Simulation summary

Compound; System; Method; Remark; Result
Cu2O(100) with 5.6×10¹⁴ cm⁻² bridging OH (copper native oxide model); "tricarbonyl(trimethylenemethane)ruthenium adsorbed on a full inhibitor layer of bis(dimethylamino)dimethylsilane (bound by SiMe2(NMe2)2 + H* → SiC4H12N* + C2H7N; 1.4 per nm²), less one molecule per cell,, 1.43 nm² cell"; transition-state theory on rev-vdW-DF2//r2SCAN+rVV10; "not checked against measurements; with estimated vibrations"; log10 k_des (k_des in s⁻¹) for desorption of the intact molecule at 150 °C 12.1
OH-terminated a-MoO3 (4.1 OH/nm²) as a model for molybdenum native oxide; MoF6 adsorbed, 1.46 nm² cell; transition-state theory on r2SCAN+rVV10; "not checked against measurements; one patch of a glass that a learned potential made"; log10 k_des (k_des in s⁻¹) for desorption of the intact molecule at 150 °C 12.7
a-Ta2O5 slab with 4.7 surface OH per nm²; "HfCl4 adsorbed on a full inhibitor layer of bis(dimethylamino)dimethylsilane (bound by SiMe2(NMe2)2 + H* → SiC4H12N* + C2H7N; 3.1 per nm²), 1.27 nm² cell"; transition-state theory on ωB97M-V//r2SCAN+rVV10; "not checked against measurements; one patch of a glass that a learned potential made; the slab has a lower form; with estimated vibrations"; "log10 k_des (k_des in s⁻¹) for desorption of the intact molecule at 150 °C 12.0; log10 k_des (k_des in s⁻¹) for desorption of the intact molecule at 250 °C 12.9"
a-Al2O3 slab with 7.2 surface OH per nm²; "H2 adsorbed on a full inhibitor layer of HCOOH (bound by HCOOH + OH* → CHO2* + H2O; 4.5 per nm²), 1.11 nm² cell"; transition-state theory on ωB97M-V//r2SCAN+rVV10; "r2SCAN+rVV10 missed its lab check on layers' densities and losses; one patch of a glass that a learned potential made; the slab has a lower form"; "log10 k_des (k_des in s⁻¹) for desorption of the intact molecule at 150 °C 12.8; log10 k_des (k_des in s⁻¹) for desorption of the intact molecule at 250 °C 12.8; log10 k_des (k_des in s⁻¹) for desorption of the intact molecule at 350 °C 12.8; log10 k_des (k_des in s⁻¹) for desorption of the intact molecule at 450 °C 12.8"
clean (0001) surface of ruthenium; "tricarbonyl(1,3-cyclohexadiene)ruthenium adsorbed on a full inhibitor layer of 3-hexyne (bound by hexyne → C6H9* + ½ H2; 3.2 per nm²), less one molecule per cell,, 1.57 nm² cell"; transition-state theory on optB88-vdW//r2SCAN+rVV10; "not checked against measurements; it binds more strongly between the inhibitors; with estimated vibrations"; "log10 k_des (k_des in s⁻¹) for desorption of the intact molecule at 150 °C 10.9; log10 k_des (k_des in s⁻¹) for desorption of the intact molecule at 250 °C 12.3"
bare W(110); "(cyclopentadienyl)trimethoxohafnium adsorbed on a full inhibitor layer of acetic acid (bound by AcOH → C2H3O2* + ½ H2; 7.4 per nm²), 1.48 nm² cell"; transition-state theory on r2SCAN+rVV10; "not checked against measurements; with estimated vibrations"; log10 k_des (k_des in s⁻¹) for desorption of the intact molecule at 150 °C 12.7
clean (0001) surface of cobalt; "HfCl4 adsorbed on a full inhibitor layer of butanethiol (bound by BuSH → C4H9S* + ½ H2; 6.1 per nm²), less one molecule per cell,, 1.47 nm² cell"; transition-state theory on optB88-vdW//r2SCAN+rVV10; "not checked against measurements; with estimated vibrations"; "log10 k_des (k_des in s⁻¹) for desorption of the intact molecule at 150 °C 10.8; log10 k_des (k_des in s⁻¹) for desorption of the intact molecule at 250 °C 11.9; log10 k_des (k_des in s⁻¹) for desorption of the intact molecule at 350 °C 12.6"
methylated a-SiO2 (SiOCH model) with 2.8 Si-CH3 and 1.4 OH per nm²; "bis(2,4-dimethylpentadienyl)ruthenium adsorbed on a full inhibitor layer of (dimethylamino)trimethylsilane (bound by SiMe3(NMe2) + H* → SiC3H9* + C2H7N; 0.7 per nm²), 1.45 nm² cell"; transition-state theory on optB88-vdW//r2SCAN+rVV10; "not checked against measurements; one patch of a glass that a learned potential made; the slab may have a lower form; with estimated vibrations"; "log10 k_des (k_des in s⁻¹) for desorption of the intact molecule at 150 °C 9.5; log10 k_des (k_des in s⁻¹) for desorption of the intact molecule at 250 °C 11.3; log10 k_des (k_des in s⁻¹) for desorption of the intact molecule at 350 °C 12.5"
a-HfO2 slab with 6.7 surface OH per nm²; "HfI4 adsorbed on a full inhibitor layer of aniline (bound by aniline + OH* → C6H6N* + H2O; 4.2 per nm²), 1.19 nm² cell"; transition-state theory on r2SCAN+rVV10; "not checked against measurements; one patch of a glass that a learned potential made; with estimated vibrations"; log10 k_des (k_des in s⁻¹) for desorption of the intact molecule at 150 °C 12.2
a-TiO2 slab with 4.1 surface OH per nm²; "tricarbonyl(trimethylenemethane)ruthenium adsorbed on a full inhibitor layer of 3-hexyne (bound by hexyne + H* → C6H11*; 2.7 per nm²), less one molecule per cell,, 1.46 nm² cell"; transition-state theory on rev-vdW-DF2//r2SCAN+rVV10; "not checked against measurements; one patch of a glass that a learned potential made; with estimated vibrations"; log10 k_des (k_des in s⁻¹) for desorption of the intact molecule at 150 °C 12.0
bare TiN(100); "tetrakis(dimethylamido)zirconium adsorbed on a full inhibitor layer of butanethiol (bound by BuSH → C4H9S* + ½ H2; 5.6 per nm²), 1.78 nm² cell"; transition-state theory on optB88-vdW//r2SCAN+rVV10; "not checked against measurements; the reference layer relaxed to a lower form; with estimated vibrations"; "log10 k_des (k_des in s⁻¹) for desorption of the intact molecule at 150 °C 11.4; log10 k_des (k_des in s⁻¹) for desorption of the intact molecule at 250 °C 12.9"
clean C54-TiSi2(001); "tricarbonyl(trimethylenemethane)ruthenium adsorbed on a full inhibitor layer of acetic acid (bound by AcOH → C2H3O2* + H*; 3.2 per nm²), less one molecule per cell,, 1.57 nm² cell"; transition-state theory on optB88-vdW//r2SCAN+rVV10; "not checked against measurements; its electronic state is in doubt; the slab has a lower form; with estimated vibrations"; "log10 k_des (k_des in s⁻¹) for desorption of the intact molecule at 150 °C 10.6; log10 k_des (k_des in s⁻¹) for desorption of the intact molecule at 250 °C 12.3"
amorphous Si3N4 with 4.3 NH2 and 4.3 NH per nm²; "HfCl4 adsorbed on a full inhibitor layer of benzenethiol (bound by PhSH + NH2* → C6H5S* + NH3; 3.4 per nm²), 1.16 nm² cell"; transition-state theory on ωB97M-V//r2SCAN+rVV10; "not checked against measurements; one patch of a glass that a learned potential made; the slab has a lower form; with estimated vibrations"; "log10 k_des (k_des in s⁻¹) for desorption of the intact molecule at 150 °C 11.2; log10 k_des (k_des in s⁻¹) for desorption of the intact molecule at 250 °C 12.3; log10 k_des (k_des in s⁻¹) for desorption of the intact molecule at 350 °C 12.9"
amorphous WO3 with 4.1 OH/nm² (model of the native oxide on W); "H2 adsorbed on a full inhibitor layer of (dimethylamino)trimethylsilane (bound by SiMe3(NMe2) + H* → SiC3H9* + C2H7N; 2.7 per nm²), 1.46 nm² cell"; transition-state theory on ωB97M-V//r2SCAN+rVV10; "r2SCAN+rVV10 missed its lab check on layers' densities and losses; one patch of a glass that a learned potential made"; "log10 k_des (k_des in s⁻¹) for desorption of the intact molecule at 150 °C 12.8; log10 k_des (k_des in s⁻¹) for desorption of the intact molecule at 250 °C 12.8; log10 k_des (k_des in s⁻¹) for desorption of the intact molecule at 350 °C 12.8; log10 k_des (k_des in s⁻¹) for desorption of the intact molecule at 450 °C 12.8"
clean (110) surface of molybdenum; "tricarbonyl(cycloheptatriene)molybdenum adsorbed on a full inhibitor layer of 3-hexyne (bound by hexyne → C6H9* + ½ H2; 3.3 per nm²), 1.54 nm² cell"; transition-state theory on rev-vdW-DF2//r2SCAN+rVV10; "not checked against measurements; with estimated vibrations"; log10 k_des (k_des in s⁻¹) for desorption of the intact molecule at 150 °C 12.3
(0001) face of 4H-SiC with a single OH on every outermost silicon; MoO2Cl2 adsorbed, 0.98 nm² cell; transition-state theory on optB88-vdW//r2SCAN+rVV10; "not checked against measurements; on the hexagonally stacked one of this polytype's two terraces"; "log10 k_des (k_des in s⁻¹) for desorption of the intact molecule at 150 °C 11.9; log10 k_des (k_des in s⁻¹) for desorption of the intact molecule at 250 °C 12.8"